{"compound": "Li2NbAsO6", "space_group": "R3", "method": "DFT-PBE", "E_form [eV per atom]": -1.9}
{"compound": "SnSi4Ge5", "space_group": "R3m", "method": "PET-OMat-S (machine-learned potential)", "E_form [eV per atom]": 0.1}
{"compound": "Cd6SSe2Te3", "space_group": "C2/m", "method": "DFT-PBEsol", "E_form [eV per atom]": -0.3}
{"compound": "Ca2GdPt3As3", "space_group": "I41md", "method": "PBE+U", "E_form [eV per atom]": -1.1}
{"compound": "InBAs2", "space_group": "P3m1", "method": "DFT-PBEsol", "E_form [eV per atom]": 0.3}
{"compound": "Sc2CoSiP4", "space_group": "P-6m2", "method": "DFT-PBEsol", "E_form [eV per atom]": -0.2}
{"compound": "PbAl2TiO6", "space_group": "I-42m", "method": "DFT (LDA)", "E_form [eV per atom]": -2.7}
{"compound": "Cd2MnS2Se", "space_group": "P3m1", "method": "DFT (LDA)", "remark": "not the ground state; doubtful: it includes the strain energy of another functional's geometry", "E_form [eV per atom]": -0.4}
{"compound": "Cd3HgSe2Te2", "space_group": "P3m1", "method": "DFT-PBE", "E_form [eV per atom]": -0.5}
{"compound": "FeZrN2Cl", "space_group": "F222", "method": "SevenNet-l3i5 (machine-learned potential)", "E_form [eV per atom]": -0.6}
{"compound": "Na2Ge2Cl3Br3", "space_group": "P-4m2", "method": "DFT-PBEsol", "E_form [eV per atom]": -1.0}
{"compound": "InSn", "space_group": "C222", "method": "DFT-PBEsol", "E_form [eV per atom]": 0.0}
{"compound": "Ag2InAlSe4", "space_group": "Aem2", "method": "DFT-PBE", "remark": "doubtful: it includes the strain energy of another functional's geometry", "E_form [eV per atom]": -0.5}
{"compound": "L12 NiPt3", "method": "DFT (LDA)", "E_form [eV per atom]": -0.1}
{"compound": "Zn2Hg2Se3Te", "space_group": "Pm", "method": "MACE-MPA-0 (machine-learned potential)", "E_form [eV per atom]": -0.4}
{"compound": "Mg3SSe2", "space_group": "P3m1", "method": "PET-MAD-S 1.6+D3(BJ) (machine-learned potential)", "E_form [eV per atom]": -1.5}